Computed values

Crystal & Space group & Case & expt. & Theory & Result \\
\hline
Ba₃S₂Te & P-3m1, No. 164 & - & - & r2SCAN & lowest Γ-point phonon frequency excluding acoustic modes (imaginary reported as negative) 58.65 cm-1; isotropic average of the lattice thermal conductivity tensor at 300 K 2.809 W/(m·K); 300 K lattice thermal conductivity (LTC) transverse to the c axis 2.702 W/(m·K); c-axis κ_lat at 300 K 3.023 W/(m·K); orientation-averaged phonon thermal conductivity at 300 K for isotopically pure material 2.827 W/(m·K) \\
aluminium antimonide (AlSb) & P6₃/mmc, No. 194 & (0001) biaxial strain, ε∥ = +2%, ε⊥ = 0 & - & HSEsol & lowest Γ-point phonon frequency excluding acoustic modes (imaginary reported as negative) 103.5 cm-1 \\
AgHSe & Aem2, No. 39 & (100) biaxial strain, ε∥ = +3%, ε⊥ = 0 & - & r²SCAN+D3(BJ) & lowest Γ-point phonon frequency excluding acoustic modes (imaginary reported as negative) 43.53 cm-1 \\
ZrGa₂Al intermetallic & I-4m2, No. 119 & - & - & SevenNet-l3i5 (machine-learned potential) & lowest Γ-point phonon frequency excluding acoustic modes (imaginary reported as negative) 85.23 cm-1 \\
boron nitride (BN) & F-43m, No. 216 & +1.2% axial strain in the [001] direction & unstrained BN (cubic, F-43m): thermal conductivity = 760 W/(m K) (300 K), thermal conductivity = 6 W/(cm K) (polycrystal); unstrained BN (zincblende, F-43m): thermal conductivity = 7.4 W/(cm K) & r2SCAN & lowest Γ-point phonon frequency excluding acoustic modes (imaginary reported as negative) 1024 cm-1; isotropic average of the lattice thermal conductivity tensor at 300 K 802.1 W/(m·K); 300 K lattice thermal conductivity (LTC) transverse to the c axis 806.9 W/(m·K); c-axis κ_lat at 300 K 792.4 W/(m·K); orientation-averaged phonon thermal conductivity at 300 K for isotopically pure material 1798 W/(m·K) \\
barium iron rhodium phosphide BaFeRhP₂ & I-4m2, No. 119 & +0.5% axial strain in the [001] direction & - & r2SCAN & lowest Γ-point phonon frequency excluding acoustic modes (imaginary reported as negative) 85.03 cm-1 \\
potassium rubidium platinum hydride KRb₃Pt₂H₄ & P-4m2, No. 115 & -0.8% axial strain in the [100] direction & - & PBEsol & lowest Γ-point phonon frequency excluding acoustic modes (imaginary reported as negative) 30.39 cm-1; average high-frequency dielectric constant 3.486; n_avg (long-wavelength limit, mean over directions) 1.867 \\
Mg₄NiGa intermetallic & I422, No. 97 & - & - & PBEsol & lowest Γ-point phonon frequency excluding acoustic modes (imaginary reported as negative) 120.2 cm-1 \\
NaYOS & R-3m, No. 166 & - & - & PBEsol & lowest Γ-point phonon frequency excluding acoustic modes (imaginary reported as negative) 106.4 cm-1 \\
Mg₂ScPd₃ intermetallic & P4/mmm, No. 123 & +1.5% axial strain in the [110] direction & - & r2SCAN & lowest Γ-point phonon frequency excluding acoustic modes (imaginary reported as negative) 84.94 cm-1 \\
strontium aluminum vanadium oxide Sr₂AlVO₆ & Fm-3m, No. 225 & - & - & PET-MAD-S 1.6 (machine-learned potential) & lowest Γ-point phonon frequency excluding acoustic modes (imaginary reported as negative) 145.7 cm-1 \\
BeCd₄Se₂Te₃ & Imm2, No. 44 & - & - & r2SCAN & lowest Γ-point phonon frequency excluding acoustic modes (imaginary reported as negative) 29.38 cm-1 \\